First-principles data

r2SCAN+rVV10 and r2SCAN predicts that NaBaP (P-62m) has a largest longitudinal piezoelectric stress constant of 0.03 C m⁻², a highest longitudinal piezoelectric charge constant d of 0.8 pC/N, a highest shear-mode piezoelectric charge coefficient of 1.6 pC/N, a hydrostatic charge coefficient d_h (absolute value) of 0.0 pC/N, a highest longitudinal piezoelectric coefficient g of 5.3 mV m/N and a largest electromechanical coupling k_t² of 0.0 %.

r2SCAN+U and HSE06 gives NiTi(PO₄)₂ (R3, rhombohedral) a largest longitudinal piezoelectric stress constant of 0.19 C m⁻², a highest longitudinal piezoelectric charge constant d of 1.2 pC/N, a highest shear-mode piezoelectric charge coefficient of 2.2 pC/N, a hydrostatic charge coefficient d_h (absolute value) of 0.8 pC/N, a highest longitudinal piezoelectric coefficient g of 13.1 mV m/N and a largest electromechanical coupling k_t² of 0.2 %.

DFT (r2SCAN) predicts that LaSnSbO6 (P312) has a largest longitudinal piezoelectric stress constant of 0.12 C m⁻², a highest longitudinal piezoelectric charge constant d of 0.9 pC/N, a highest shear-mode piezoelectric charge coefficient of 1.8 pC/N, a hydrostatic charge coefficient d_h (absolute value) of 0.0 pC/N, a highest longitudinal piezoelectric coefficient g of 7.4 mV m/N and a largest electromechanical coupling k_t² of 0.0 %.

r2SCAN+rVV10 and r2SCAN gives the silver gallium tin sulfide AgGaSnS₄ (I4̄, tetragonal) a largest longitudinal piezoelectric stress constant of 0.30 C m⁻², a highest longitudinal piezoelectric charge constant d of 6.4 pC/N, a highest shear-mode piezoelectric charge coefficient of 13.4 pC/N, a hydrostatic charge coefficient d_h (absolute value) of 0.0 pC/N, a highest longitudinal piezoelectric coefficient g of 76.9 mV m/N and a largest electromechanical coupling k_t² of 1.6 %.

DFT (r2SCAN) predicts that MgHfIrAl intermetallic (F4̄3m, cubic) has a largest longitudinal piezoelectric stress constant of 1.40 C m⁻², a highest longitudinal piezoelectric charge constant d of 6.1 pC/N, a highest shear-mode piezoelectric charge coefficient of 10.6 pC/N, a hydrostatic charge coefficient d_h (absolute value) of 0.0 pC/N, a highest longitudinal piezoelectric coefficient g of 19.9 mV m/N and a largest electromechanical coupling k_t² of 2.1 %.

DFT (r2SCAN) gives Zn3GeTe2F6 (C2) a largest longitudinal piezoelectric stress constant of 0.40 C m⁻², a highest longitudinal piezoelectric charge constant d of 8.3 pC/N, a highest shear-mode piezoelectric charge coefficient of 16.5 pC/N, a hydrostatic charge coefficient d_h (absolute value) of 2.8 pC/N, a highest longitudinal piezoelectric coefficient g of 94.4 mV m/N and a largest electromechanical coupling k_t² of 2.4 %.

r2SCAN and HSE06 gives Na6CoSe4 (P63mc) a largest longitudinal piezoelectric stress constant of 0.46 C m⁻², a highest longitudinal piezoelectric charge constant d of 16.0 pC/N, a highest shear-mode piezoelectric charge coefficient of 18.8 pC/N, a hydrostatic charge coefficient d_h (absolute value) of 4.0 pC/N, a highest longitudinal piezoelectric coefficient g of 189 mV m/N and a largest electromechanical coupling k_t² of 6.2 %.

r2SCAN+U and HSE06 predicts that the barium cobalt ruthenium oxide BaCoRuO₆ (P312, trigonal) has a largest longitudinal piezoelectric stress constant of 0.26 C m⁻², a highest longitudinal piezoelectric charge constant d of 3.7 pC/N, a highest shear-mode piezoelectric charge coefficient of 8.7 pC/N, a hydrostatic charge coefficient d_h (absolute value) of 0.0 pC/N, a highest longitudinal piezoelectric coefficient g of 26.7 mV m/N and a largest electromechanical coupling k_t² of 0.2 %.

r2SCAN+U and HSE06 predicts that NiCoP₂O₇ (nickel cobalt pyrophosphate) (C2, monoclinic) has a largest longitudinal piezoelectric stress constant of 0.37 C m⁻², a highest longitudinal piezoelectric charge constant d of 7.7 pC/N, a highest shear-mode piezoelectric charge coefficient of 23.0 pC/N, a hydrostatic charge coefficient d_h (absolute value) of 0.3 pC/N, a highest longitudinal piezoelectric coefficient g of 79.0 mV m/N and a largest electromechanical coupling k_t² of 0.7 %.

PBEsol+U gives the barium vanadium oxide Ba₂V₃O₉ (P2₁, monoclinic) a largest longitudinal piezoelectric stress constant of 0.33 C m⁻², a highest longitudinal piezoelectric charge constant d of 10.1 pC/N, a highest shear-mode piezoelectric charge coefficient of 21.1 pC/N, a highest longitudinal piezoelectric coefficient g of 59.4 mV m/N, a largest electromechanical coupling k_t² of 0.6 % and a largest thickness-shear coupling k² of 4.0 %.

r2SCAN+rVV10 and r2SCAN gives the iron tantalum sulfide FeTa₂S₆ (Cm, monoclinic) a largest longitudinal piezoelectric stress constant of 0.58 C m⁻², a highest longitudinal piezoelectric charge constant d of 4.9 pC/N, a highest shear-mode piezoelectric charge coefficient of 9.8 pC/N, a hydrostatic charge coefficient d_h (absolute value) of 1.7 pC/N, a highest longitudinal piezoelectric coefficient g of 29.7 mV m/N and a largest electromechanical coupling k_t² of 1.1 %.

DFT (r2SCAN) predicts that CaLaMgTaO₆ (Pc, monoclinic) has a largest longitudinal piezoelectric stress constant of 0.21 C m⁻², a highest longitudinal piezoelectric charge constant d of 1.5 pC/N, a highest shear-mode piezoelectric charge coefficient of 2.5 pC/N, a hydrostatic charge coefficient d_h (absolute value) of 0.6 pC/N, a highest longitudinal piezoelectric coefficient g of 7.1 mV m/N and a largest electromechanical coupling k_t² of 0.1 %.

r2SCAN+U and HSE06 gives Ba₃FeSbO₇ (I4mm, tetragonal) a largest longitudinal piezoelectric stress constant of 1.07 C m⁻², a highest longitudinal piezoelectric charge constant d of 11.0 pC/N, a highest shear-mode piezoelectric charge coefficient of 9.1 pC/N, a hydrostatic charge coefficient d_h (absolute value) of 7.5 pC/N, a highest longitudinal piezoelectric coefficient g of 84.9 mV m/N and a largest electromechanical coupling k_t² of 7.6 %.

DFT (r2SCAN) predicts that BaLaZnNbO₆ (P1, triclinic) has a largest longitudinal piezoelectric stress constant of 1.96 C m⁻², a highest longitudinal piezoelectric charge constant d of 15.7 pC/N, a highest shear-mode piezoelectric charge coefficient of 17.2 pC/N, a hydrostatic charge coefficient d_h (absolute value) of 8.3 pC/N, a highest longitudinal piezoelectric coefficient g of 41.0 mV m/N and a largest electromechanical coupling k_t² of 5.3 %.

PBEsol+U predicts that Pd₂OF₃ (Pm, monoclinic) has a largest longitudinal piezoelectric stress constant of 0.25 C m⁻², a highest longitudinal piezoelectric charge constant d of 2.6 pC/N, a highest shear-mode piezoelectric charge coefficient of 6.9 pC/N, a hydrostatic charge coefficient d_h (absolute value) of 1.7 pC/N, a highest longitudinal piezoelectric coefficient g of 22.7 mV m/N and a largest electromechanical coupling k_t² of 0.3 %.

r2SCAN+U and HSE06 predicts that MgV2O2F6 (P1) has a largest longitudinal piezoelectric stress constant of 0.78 C m⁻², a highest longitudinal piezoelectric charge constant d of 8.5 pC/N, a highest shear-mode piezoelectric charge coefficient of 13.9 pC/N, a hydrostatic charge coefficient d_h (absolute value) of 5.1 pC/N, a highest longitudinal piezoelectric coefficient g of 136 mV m/N and a largest electromechanical coupling k_t² of 9.7 %.